{"formula": "Sn₂MoHfSe₈", "sg": "C2/m", "case": "freestanding sheet, 1 monolayer", "xc": "DFT-PBEsol", "remark": "not the ground state; doubtful", "work function [eV]": 5.77}
{"formula": "Ta2SnO6", "sg": "C2/c", "case": "Sc substituting for Ta, 1 in 8", "xc": "r2SCAN+rVV10", "theoretical widest gap near the Fermi level [eV]": 1.234, "theoretical gap between filled and empty levels [eV]": 1.234}
{"formula": "MnCr₂Ti", "sg": "F-43m", "case": "vanadium replacing chromium (next to 4 Cr and 4 Ti), 1/16 substitution", "xc": "DFT-r2SCAN", "density of states within about 0.4 eV of the Fermi level [states/eV per atom]": 0.769}
{"formula": "HgCd₂Mg₃Te₆", "sg": "Cm", "xc": "DFT-r2SCAN", "theoretical widest gap near the Fermi level [eV]": 1.407, "theoretical gap between filled and empty levels [eV]": 1.407}
{"formula": "chalcopyrite AgGaSe2", "sg": "I-42d", "case": "Rh substituting for Ag, 1 in 8", "xc": "DFT-PBEsol", "remark": "doubtful", "net spin moment of the cell [μB]": 1.111, "largest spin moment on one atom [μB]": 0.604}
{"formula": "ReSr₃O₆", "sg": "I4/m", "xc": "MACE-MPA-0 (machine-learned potential)", "highest zone-centre vibration of the computed cell [cm⁻¹]": 751.5}
{"formula": "Sc5Bi4Se", "case": "(001) film, about 15 Å thick (on the ordered crystal's own axes), with Sb for the outermost Bi", "xc": "DFT-r2SCAN", "density of states within about 0.2 eV of the Fermi level [states/eV per atom]": 0.247}
{"formula": "barium tungstate", "sg": "C2/c", "case": "silicon replacing oxygen, 1/16 substitution", "xc": "vdW-DF-cx", "remark": "doubtful: it includes the strain energy of another functional's geometry", "substitution energy [eV]": 7.21}
{"formula": "NbSnS2Se2", "sg": "P-3m1", "case": "neutral S-on-Se antisite, 24-atom cell, from the pure elements", "xc": "DFT (LDA)", "remark": "doubtful: it includes the strain energy of another functional's geometry", "formation energy [eV]": -0.60}
{"formula": "Gd3YSc4O12", "sg": "Pm", "xc": "SevenNet-l3i5+D3(BJ) (machine-learned potential)", "bulk modulus [GPa]": 164}
{"formula": "Ag₂Pt₇La₃", "sg": "C2/m", "case": "neutral platinum monovacancy (7-fold site), 36-atom host supercell", "xc": "DFT-HSE06", "density of states within about 0.4 eV of the Fermi level [states/eV per atom]": 0.409}
{"formula": "(0 0 1) MoScO₄F surface", "sg": "C2/m", "case": "14.8 Å thick film", "xc": "DFT (LDA)", "ionization potential [eV]": 9.21}
{"formula": "Cu2ZnSnS4", "sg": "I-4", "case": "Ge substituting for Zn, 1 in 4", "xc": "MACE-MPA-0 (machine-learned potential)", "substitution energy [eV]": 1.84}
{"formula": "MoSnTe₄", "sg": "P-6m2", "case": "neutral tin monovacancy, 24-atom host supercell", "xc": "DFT-r2SCAN", "density of states within about 0.4 eV of the Fermi level [states/eV per atom]": 0.371}
{"formula": "RuCaO₄", "sg": "I4₁", "case": "neutral oxygen interstitial, relative to the pure elements, supercell of 24 atoms", "xc": "DFT-r2SCAN", "formation energy [eV]": 0.83}
{"formula": "(0 0 1) Pd₂PtZr surface", "sg": "Cmcm", "case": "4.6 Å thick film", "xc": "DFT-HSE06", "theoretical band gap [eV]": 0.00}
{"formula": "Cs5CuSb2", "sg": "R-3m", "xc": "optPBE-vdW", "theoretical widest gap near the Fermi level [eV]": 0.809, "theoretical gap between filled and empty levels [eV]": 0.809}
{"formula": "CrSb₃Se₄S₄", "sg": "C2/m", "xc": "r2SCAN+rVV10", "formation energy [eV/atom]": -0.39}
{"formula": "Sn₃Zn₆Ba₂", "sg": "P31m", "case": "lanthanum replacing barium, 1/6 substitution", "xc": "optB88-vdW", "density of states within about 0.4 eV of the Fermi level [states/eV per atom]": 0.261}
{"formula": "ordered NbW₂.₅Mo₂.₅", "sg": "C2/m", "xc": "DFT-r2SCAN", "density of states within about 0.4 eV of the Fermi level [states/eV per atom]": 0.428}
{"formula": "Al₃Cu₂", "sg": "P-3m1", "case": "scandium replacing aluminum (6-fold site), 1/27 substitution", "xc": "DFT-PBEsol", "remark": "doubtful", "substitution energy [eV]": 0.14}
{"formula": "Y6MnAs2", "sg": "P-62m", "xc": "DFT-PBEsol", "density of states within about 0.2 eV of the Fermi level [states/eV per atom]": 0.903, "spin polarisation near the Fermi level [%]": -7.16, "shear modulus (Hill average) [GPa]": 30.49, "Young's modulus (Hill average) [GPa]": 78.58, "elastic constant C11 [GPa]": 98.84, "elastic constant C12 [GPa]": 61.97}
{"formula": "Bi₃SbS₂Te₄", "sg": "P1", "case": "neutral bismuth monovacancy (next to 4 S and 2 Te), 30-atom host supercell", "xc": "HSE06+D3(BJ)", "theoretical gap between filled and empty levels [eV]": 0.000}
{"formula": "(1 0 0) Ni₇HfAs₂ surface", "sg": "I4/mmm", "case": "7.4 Å thick film", "xc": "DFT-HSE06", "density of states within about 0.2 eV of the Fermi level [states/eV per atom]": 0.389}
{"formula": "(1 0 0) Mo₄W₅ surface", "sg": "C2/m", "case": "9.4 Å thick film", "xc": "EAM (force field)", "surface energy [J/m2]": 2.91}
{"formula": "PdPt₃Zr₂Si₄", "sg": "P-4m2", "case": "neutral palladium interstitial, 40-atom host supercell", "xc": "DFT-r2SCAN", "density of states within about 0.4 eV of the Fermi level [states/eV per atom]": 0.385}
{"formula": "SrTe3", "sg": "P-421m", "xc": "DFT-HSE06", "theoretical band gap [eV]": 1.27}
{"formula": "Pb₅SSe₂Te₂", "sg": "C2/m", "xc": "PET-MAD-S 1.6 (machine-learned potential)", "elastic constant C44 [GPa]": 36.93, "Poisson's ratio (Hill average)": 0.288, "longitudinal speed of sound in a polycrystal [km/s]": 3.070, "transverse speed of sound in a polycrystal [km/s]": 1.675, "elastic Debye temperature [K]": 176.8}
{"formula": "(0 0 1) Zn₅Mn₂ surface", "sg": "C2/c", "case": "10.2 Å thick film", "xc": "PET-OMat-S (machine-learned potential)", "remark": "not the ground state", "surface energy [J/m2]": 1.28}
{"formula": "Mo₇Nb", "sg": "P4/mmm", "case": "tungsten replacing molybdenum (site 1 of 4), 1/28 substitution", "xc": "DFT-HSE06", "substitution energy [eV]": -0.05}
{"formula": "vanadyl molybdate", "sg": "Cm", "xc": "DFT-HSE06", "remark": "doubtful: the k-points may have missed a band edge, or a crossing of bands", "density of states within about 0.4 eV of the Fermi level [states/eV per atom]": 0.117}
{"formula": "Ni₃AlTe₄Br₄", "sg": "P1", "xc": "rev-vdW-DF2", "density [g/cm³]": 6.018, "mean distance to the nearest neighbour [Å]": 2.533, "lattice constant a [Å]": 6.751, "lattice constant b [Å]": 7.240, "lattice constant c [Å]": 7.278, "mean distance from Ni to its 6 nearest neighbours [Å]": 2.579}